Calculated properties

aspartic acid (C₄H₇NO₄) (C2/c) by r2SCAN+rVV10 shifted to the HSE06 gap → refractive index at long wavelengths 1.61, electronic permittivity 2.60, refractive index at 589 nm 1.63, birefringence at long wavelengths 0.095, birefringence at 589 nm 0.100, Abbe number 64
merwinite (tricalcium magnesium disilicate) by r2SCAN shifted to the HSE06 gap → refractive index at long wavelengths 1.71, electronic permittivity 2.93, refractive index at 589 nm 1.73, birefringence at long wavelengths 0.017, birefringence at 589 nm 0.018, Abbe number 62 [experiment: refractive index = 1.712 (merwinite, at 589 nm), size of the birefringence = 0.01 (merwinite, at 589 nm)]
CeMoBO₆ (P2₁/c) by r2SCAN+U shifted to the HSE06 gap → refractive index at long wavelengths 1.98, electronic permittivity 3.94, refractive index at 589 nm 2.03, birefringence at long wavelengths 0.022, birefringence at 589 nm 0.027, Abbe number 29
CsMgZn₃P₃ (Pmm2) by r2SCAN shifted to the HSE06 gap → refractive index at long wavelengths 2.82, electronic permittivity 7.94, refractive index at 589 nm 3.13, birefringence at long wavelengths 0.105, birefringence at 589 nm 0.172, onset of direct absorption at 1 per μm 2.35 eV
Rb2PbHg2Te4 (C2/m) by r2SCAN+rVV10 shifted to the HSE06 gap → refractive index at long wavelengths 2.93, electronic permittivity 8.58, refractive index at 589 nm 3.49, birefringence at long wavelengths 0.216, birefringence at 589 nm 0.514, onset of direct absorption at 1 per μm 1.52 eV
RbNiCrCl6 (P312) by r2SCAN+U+rVV10 shifted to the HSE06 gap → refractive index at long wavelengths 1.76, electronic permittivity 3.11, refractive index at 589 nm 1.80, birefringence at long wavelengths 0.033, birefringence at 589 nm 0.041, Abbe number 26
Fr₂RbNbTe₄ (I-42m) by r2SCAN+rVV10 shifted to the HSE06 gap → refractive index at long wavelengths 2.34, electronic permittivity 5.48, refractive index at 589 nm 2.87, birefringence at long wavelengths 0.022, birefringence at 589 nm 0.011, onset of direct absorption at 1 per μm 1.90 eV
36H-silicon carbide (P3m1) by r2SCAN shifted to the HSE06 gap → refractive index at long wavelengths 2.50, electronic permittivity 6.25, refractive index at 589 nm 2.57, birefringence at long wavelengths 0.034, birefringence at 589 nm 0.041, Abbe number 31 [experiment: SiC (phase not stated): electronic permittivity = 6.7 (approximate), size of the birefringence = 0.043 (visible); SiC (wurtzite, P63mc): refractive index = 2.654]
CaTi4O8 (P-1) by r2SCAN+U shifted to the HSE06 gap → refractive index at long wavelengths 2.09, electronic permittivity 4.36, refractive index at 589 nm 2.26, birefringence at long wavelengths 0.421, birefringence at 589 nm 0.816, onset of direct absorption at 1 per μm 1.76 eV
Al2GeO5 (Cmcm) by r2SCAN shifted to the HSE06 gap → refractive index at long wavelengths 1.74, electronic permittivity 3.02, refractive index at 589 nm 1.75, birefringence at long wavelengths 0.047, birefringence at 589 nm 0.050, Abbe number 67
NaAg2SbCl8 (P-1) by r2SCAN+rVV10 shifted to the HSE06 gap → refractive index at long wavelengths 2.15, electronic permittivity 4.64, refractive index at 589 nm 2.30, birefringence at long wavelengths 0.211, birefringence at 589 nm 1.046, onset of direct absorption at 1 per μm 1.56 eV
SnV₂Cl₆ (C2/m) by r2SCAN+U+rVV10 shifted to the HSE06 gap → refractive index at long wavelengths 1.98, electronic permittivity 3.93, refractive index at 589 nm 2.05, birefringence at long wavelengths 0.124, birefringence at 589 nm 0.135, Abbe number 19
baddeleyite-type scandium oxyfluoride by r2SCAN shifted to the HSE06 gap → refractive index at long wavelengths 1.81, electronic permittivity 3.29, refractive index at 589 nm 1.84, birefringence at long wavelengths 0.105, birefringence at 589 nm 0.114, Abbe number 48
KSrI2Br (Cmcm) by r2SCAN+rVV10 shifted to the HSE06 gap → refractive index at long wavelengths 1.81, electronic permittivity 3.29, refractive index at 589 nm 1.86, birefringence at long wavelengths 0.034, birefringence at 589 nm 0.040, Abbe number 28
Cs₃Tl₂I₃Br₂ (I4/mmm) by r2SCAN+rVV10 shifted to the HSE06 gap → refractive index at long wavelengths 1.77, electronic permittivity 3.15, refractive index at 589 nm 1.83, birefringence at long wavelengths 0.006, birefringence at 589 nm 0.005, Abbe number 19
SnP2N4 (Cmm2) by r2SCAN shifted to the HSE06 gap → refractive index at long wavelengths 2.21, electronic permittivity 4.86, refractive index at 589 nm 2.29, birefringence at long wavelengths 0.037, birefringence at 589 nm 0.048, Abbe number 18